Computed values

amorphous multicomponent oxide with In, Ga and Zn cations in a mole ratio of 10:1:1, O atom (neighbours Ga at 1.84 Å (which has 4 O), Zn at 1.87 Å (4 O), In at 2.12 Å (5 O); 3.91 Å from the defect) at an O vacancy holding one H (charge -1; as H on metal; the missing O was bonded to 2 In and 1 Ga; nearest metals In at 1.6 Å, In at 2.1 Å, Ga at 2.4 Å, Zn at 3.6 Å and In at 3.9 Å); LAK ΔSCF on r²SCAN geometries (remark: not checked against measurements; a learned potential made the glass; it may ionize in a larger cell; metals trap two of the electrons, and in HSE06 such forms are almost never as stable as charge +1; without the cell's charged background, about 0.2 eV higher per unit of positive charge); core-electron binding energy shift ΔCEBE of O 1s from the O mean in the defect-free film: 0.03 eV
amorphous multicomponent oxide with In, Ga and Zn cations in a mole ratio of 1:4:1, H atom (of a hydroxyl; nearest O at 0.989 and 1.72 Å; its O has Ga at 1.91 Å (which has 4 O), Zn at 2.19 Å (4 O), In at 2.37 Å (6 O)) at interstitial H (charge +1; as a hydroxyl; nearest metals Ga at 2.3 Å, Zn at 2.3 Å, Ga at 2.4 Å, Ga at 2.5 Å and In at 2.8 Å); LAK on r²SCAN geometries (remark: such values missed their lab check, which had only other elements; a learned potential made the glass); ²H NMR quadrupolar coupling parameter C_Q: 0.213 MHz; quadrupolar asymmetry parameter η_Q: 0.04
Ir(CH2CHCH2)3 on the (111) surface of iridium precovered with 5.6 NH species per nm², supercell area of 1.61 nm²; optB88-vdW//rev-vdW-DF2 (remark: the same calculation in rev-vdW-DF2 missed its lab check on clean surfaces; the layer has a lower arrangement that the search missed; the search may have missed a lower arrangement of the layer; it binds differently on the clean surface); adsorption energy relative to that on the clean surface (positive = destabilized): 0.46 eV
Si(100)-2×1 surface saturated with H–Si–Si–NH2 dimers, all oriented the same way within a row, intact adsorbed BF3, 0.85 nm⁻² coverage; r²SCAN on r²SCAN+rVV10 geometries; ΔVL on adsorption with respect to the adsorbate-free substrate: 0.25 eV
hexagonal TiB2 [P6/mmm, no. 191], Ir solute, element-rich limits at μ_i = μ_i(pure element) or where a vacancy formation energy reaches zero, other compounds neglected; optB86b-vdW on r²SCAN geometries (remark: the same calculation in r2SCAN missed its lab check; may not be converged with the cell's size; this route is in doubt); activation energy for Ti-vacancy-mediated diffusion at equilibrium under Ti-rich conditions, referenced to the most stable site: 10.33 eV; Q (V_Ti mechanism, equilibrium, B-rich, from the most stable site): 6.65 eV
transition state of the gas-phase protolysis MgCp2 + CH3OH → Mg(CH3O)Cp + CpH, singlet pathway; ωB97X-D3(BJ); imaginary frequency magnitude: 723 1/cm; Hirshfeld charge of the first reactant fragment: 0.18 e
adlayer of RhCp on Rh(100), supercell area of 1.82 nm²; rev-vdW-DF2 (remark: not checked against measurements; at best metastable in rev-vdW-DF2; lies above a mixture of thinner and denser layers in rev-vdW-DF2); adlayer formation energy per adsorbate at 5.0/nm², with bulk Rh, gaseous CH4 and gaseous H2 as reference states: 5.29 eV
α-Al2O3, Mg on the Al site paired with Ge on the Al site (MgAl–GeAl), charge +1, spin 1/2, about C1 symmetry, nucleus: O with 4 Al at 1.87 to 2.03 Å, 2.56 Å from the atom with the most spin; r²SCAN on HSE06 geometries (remark: HSE06, which gave the structure, may spread the hole too far); spin density integrated over the atom's Voronoi cell: 0.132 electrons
hydroxylated wz-ZnO(0001) with 5.6 OH per nm² in bridging positions, band of the O-H stretch of hydrogen-bonded OH bonded to Hf and Zn (one mode per cell) at the reacting site after the step O-H* + HfCl4 → O-HfCl3* + HCl, 1.1 nm² surface cell; rev-vdW-DF2 (remark: the slab has an unscreened polarization field; the product may have lower forms); average interatomic distance in the bonds that stretch: 1.081 Å
COOH on the (110) surface of molybdenum precovered with 1.7 C6H6 species per nm², supercell area of 1.75 nm²; r²SCAN+rVV10//rev-vdW-DF2 (remark: the same calculation in rev-vdW-DF2 missed its lab check on clean surfaces; the clean surface's cell may differ in width); adsorption energy relative to that on the clean surface (positive = destabilized): 0.01 eV
ZnF2(110) facet, reaction Zn(acnac)* + F* → Zn vacancy + ZnF(acnac)(g) (acnac = 4-iminopent-2-en-2-olate) at a top Zn atom (originally bonded to 5 F), 1.65 nm² supercell; ωB97M-V//r²SCAN+rVV10 (remark: not checked against measurements); energy cost of releasing the etch product from the surface into the gas phase: 3.89 eV
bare Ge(100), with buckled dimers (p(2×2)), Cl atom (in Cl3Si; bonded to Si; one of 6 alike) of the adsorbed product of the step Si2Cl6 → SiCl3* + SiCl3* (SiCl3 = trichlorosilyl), coverage 0.78 per nm²; PBEsol ΔSCF on r²SCAN+rVV10 geometries (remark: its lab check passed, but had no case like this; the product may have lower forms); Cl 2p3/2 binding energy (referenced to the vacuum level of the adsorbate-free surface, calibrated to one measured line): 204.25 eV
4H-SiC(0001), with one F on each top Si atom, etch step (*C)3SiF + F(g) → (*C)2SiF2 + *C• (F• breaking the Si-C back bond, from the Si side), 0.98 nm² cell; HSE06-D3(BJ)//r²SCAN+rVV10 (remark: not checked against measurements; on the hexagonally stacked one of this polytype's two terraces); adsorption energy E_ads prior to reaction, with negative values for exothermic adsorption: -0.04 eV; ΔE_rxn (separated reactants → product): -1.11 eV
SiO2 [P3121], cleavage on the (01-11) plane, α-quartz structure, cut between atomic planes 0.94 Å apart, with O outermost on both sides; r2SCAN (remark: the indices depend on the axes' setting, which may be turned 180° about c from the usual one; on a k-mesh that may miss the band edges); calculated band-gap energy at an unrelaxed cleavage opening of 1.4 Å: 1.43 eV; calculated band-gap energy at an unrelaxed cleavage opening of 1.9 Å: 0.69 eV; calculated band-gap energy at an unrelaxed cleavage opening of 2.6 Å: 0.24 eV; calculated band-gap energy at an unrelaxed cleavage opening of 3.6 Å: 0.04 eV
hydroxylated anatase TiO2(001) surface (4.7 terminal OH/nm²), Br atom (in Br2Ti; bonded to Ti; accepting an H bond from O; one of 2 alike) of the adsorbed product of the step O-H* + O-TiBr3* → (O)2TiBr2* + HBr (earlier: TiBr4 binds at O-H and loses Br as HBr), 0.78 nm⁻² coverage; HSE06 ΔSCF on r²SCAN+rVV10 geometries (remark: its lab check passed, but had no case like this; the real surface's full reconstruction is left out; the product may have lower forms); Br 3d5/2 binding energy (referenced to the vacuum level of the adsorbate-free surface, calibrated to one measured line): 74.76 eV
amorphous multicomponent oxide with In, Ga and Zn cations in a mole ratio of 2:3:1, O atom (bonded to 2 Ga and 1 Zn; 3.31 Å from the defect) at an O vacancy (charge +2; the missing O was bonded to 2 In and 1 Ga; nearest metals In at 1.7 Å, Ga at 2.1 Å, In at 2.5 Å, Ga at 2.8 Å and Zn at 3.0 Å); r2SCAN (remark: not checked against measurements; a learned potential made the glass; includes a lasting rearrangement of the glass; without the cell's charged background, about 0.2 eV higher per unit of positive charge; with the core hole its sign may differ); initial-state ΔBE(O 1s) vs. the O mean in the defect-free film: 0.12 eV; O 1s BE shift (initial state only, same atom, defective minus pristine): 0.08 eV
a-In-Zn-O (cation ratio In:Zn = 1:5), O atom (bonded to 1 In and 3 Zn; 2.96 Å from the defect) (the lower in coupling of 2 such) at an O vacancy (charge +2; the missing O was bonded to 2 In and 2 Zn; nearest metals Zn at 2.3 Å, Zn at 2.4 Å, In at 2.4 Å, In at 2.7 Å and Zn at 2.9 Å); LAK on r²SCAN geometries (remark: such values missed their lab check; a learned potential made the glass); ¹⁷O C_Q: -3.49 MHz
MnCl2(10-14) facet, reaction Mn(C2H5)2* → Mn vacancy + Mn(C2H5)2(g) at a top Mn atom (originally bonded to 5 Cl), 1.58 nm² supercell; RPBE//r²SCAN+rVV10 (remark: not checked against measurements; a state may be metastable); energy cost of releasing the etch product from the surface into the gas phase: 0.13 eV
amorphous In-Zn oxide (In:Zn = 2:1), O atom (neighbours In at 2.21 Å (which has 4 O), Zn at 2.22 Å (5 O), In at 2.33 Å (6 O), In at 2.33 Å (5 O); 2.26 Å from the defect) at an O vacancy with one H 3.1 Å away (charge 0; as H on metal; the missing O was bonded to 3 In and 1 Zn; the metals nearest to the vacant site are In at 1.8 Å, In at 2.2 Å, In at 2.2 Å, In at 3.4 Å and In at 3.5 Å); r2SCAN (remark: a learned potential made the glass; the structure isn't a minimum in HSE06; this form is never the stable one in HSE06); s-channel spin population in the atom's projector augmented-wave sphere: 0.006 electrons; spin-up minus spin-down p occupancy of the atom's PAW sphere: 0.068 electrons
an As dangling bond (backed by two Ga) near the interface of Al2O3 on As-terminated GaAs(001), 0.7 Å into the GaAs from interface 1, the upper As-terminated (001) face of GaAs against Al2O3, total charge 0, reaction: As-H → H in one of that atom's back bonds; RPBE + transition-state theory with a kT/h prefactor (remark: one path at one site in one model; the bonds that change differ from those named; not checked against measurements); log10 of the forward rate constant (s⁻¹) from the ZPE-corrected barrier at 125 °C: -8.4; log10 of the forward rate constant (s⁻¹) from the ZPE-corrected barrier at 400 °C: 0.5
IrO2/o-Hf0.5Zr0.5O2/IrO2 stack in short circuit ((001)-oriented Pca2_1 film, O-terminated (100) electrodes), 10 cation planes thick, ordered alloy, rutile IrO2 strained to fit the film, abrupt single-domain model, polarization counted from cubic fluorite; RPBE on r²SCAN+rVV10 geometries (remark: not checked against measurements; the film became distorted at an interface); out-of-plane electric field E_z inside the film (negative if antiparallel to P): -8.3 MV/cm
the reaction HCl* → Cl* + H* on Si-terminated tetragonal WSi2(112) precovered with 7.2 N per nm², 1.24 nm² cell; harmonic transition-state theory on optB88-vdW//rev-vdW-DF2 (remark: the same calculation in rev-vdW-DF2 missed its lab check on clean surfaces' barriers; the surface itself rearranges; the saddle has no imaginary mode on a rigid slab); log10 of the reverse rate constant in s⁻¹ at 300 °C, per site at unit coverages: -3.9
cubic Y2O3 [Ia-3, no. 206], Ge on the Y site paired with Al on the Y site (GeY–AlY), charge +1, C1 symmetry, local vibrational mode: the only one found about its light atoms, mostly of atoms other than the defect's Al; r2SCAN (remark: may lie within the host's longitudinal optical band); modal KE fraction (O neighbour, 1.99 Å from defect Al): 0.03; mode kinetic energy fraction on the defect Al: 0.03
ZrO2/SiO2 gate stack on Si(001), Si atom (bonded to 1 H at 1.60 Å and 3 Si at 2.33 to 2.34 Å; bonded to the added H; 7.0 Å into the Si from the Si/SiO2 interface at the channel's upper face) at interstitial H (charge +1; 7.8 Å into the Si from the Si/SiO2 interface at the channel's lower face) in a stack; HSE06 (remark: one small model of the interface); IAO partial charge on Si in the ground state: 0.22 e
Mg-Hf co-doped h-BN-like AlN (16.7% Mg, 16.7% Hf of cation sites), constrained to be planar, in-plane cell vectors of the wurtzite phase's (0001) plane scaled by -1% biaxial strain, one special quasi-random Al32Mg8Hf8N48 cell; HSE06 on r²SCAN+rVV10 geometries (remark: not checked against measurements); valence band offset (this phase's VBM minus the wurtzite film's, aligned on the anions): 0.90 eV; anion-aligned CBM shift from the wurtzite film: -0.61 eV
hexagonal La2O3(0001) surface, bare, etch step CHF3(g) → CHF2 (on 1 La and 1 O) + F (on 3 La), with the surface's La-O formed (CHF3 breaking its C-F bond), cell area 1.20 nm²; transition-state theory on RPBE//r²SCAN+rVV10 (remark: not checked against measurements; a lower path may exist); log₁₀ of the barrier-crossing rate (s⁻¹ per free site) from the gas phase at 25 °C and 1 Torr: -39.9; log₁₀ of the barrier-crossing rate (s⁻¹ per free site) from the gas phase at 250 °C and 1 Torr: -22.0; log₁₀ of the barrier-crossing rate (s⁻¹ per free site) from the gas phase at 600 °C and 1 Torr: -12.3
transition state for conversion of MoCl4 and PH3 into Mo(PH2)Cl3 and HCl by homogeneous vapor-phase protonolysis, on the triplet potential energy surface; ωB97X-D3(BJ); forming H–Cl bond length: 1.54 Å; Mayer's bond order for the nascent hydrogen-chlorine bond: 0.48
adsorbed Al(Me-amd)I2 on IrAl(110) with Al/Ir termination, Me-amd: N,N'-dimethylacetamidinate; detailed balance with unit sticking on rev-vdW-DF2 (remark: this method missed its lab check on binding energies; an adsorbate has partly split; some starts fell apart, so it may be short-lived); base-10 logarithm of the desorption rate constant in s⁻¹ at 300 °C: -1.2; base-10 logarithm of the desorption rate constant in s⁻¹ at 400 °C: 2.1
amorphous InGaZnO4 with 6.9 OH per nm², band of the bend of OH bonded to Ga and In (mixed with the Si-O stretch of O bonded to Ga and Si; the higher in wavenumber of 2 such; one mode per cell) at the reacting site after the step O-SiH2(NHtBu)* + H2O → O-SiH2(OH)* + tBuNH2 (earlier: SiH2(NHtBu)2 binds at O-H and loses NHtBu as tBuNH2), 1.2 nm² cell; PBEsol (remark: not checked against measurements; one small patch, and a learned potential made the glass; the product may have lower forms; rough, from few k-points); total in-plane IR intensity per cell (both components added): 480 km/mol
rutile GeO2 [P4_2/mnm, no. 136], Mo on the Ge site (MoGe), charge +1, spin 1/2, about D2h symmetry, nucleus: Mo with 6 O at 1.92 to 1.94 Å, part of the defect and with the most spin; r²SCAN on HSE06 geometries; spin density integrated over the atom's Voronoi cell: 0.810 electrons
a-In-Zn-O (cation ratio In:Zn = 5:1), In atom (bonded to 6 O; 3.64 Å from the defect) (the higher in shift of 2 such) at an O vacancy (charge 0; the missing O was bonded to 3 In; nearest metals In at 1.6 Å, In at 1.9 Å, In at 2.1 Å, In at 3.6 Å and In at 3.6 Å); r2SCAN (remark: not checked against measurements; a learned potential made the glass; with the core hole its sign may differ); initial-state ΔBE(In 1s) vs. the In mean in the defect-free film: 0.17 eV; In 1s BE shift (initial state only, same atom, defective minus pristine): -0.10 eV
monoclinic HfO2, Te on the O site (TeO), charge -1, spin 1/2, on the O site with 3 Hf at a mean 2.08 Å, about C1 symmetry, nucleus: O with 4 Hf at 2.10 to 2.27 Å, 2.1 Å from the atom with the most spin; DD-PBE0 on HSE06 geometries; ¹⁷O A_iso: 1.38 MHz; uniaxial hyperfine constant b of the oxygen-17 nucleus (A∥ = a + 2b): -6.79 MHz; e²qQ/h for ¹⁷O: -0.52 MHz; spin density integrated over the atom's Voronoi cell: 0.077 electrons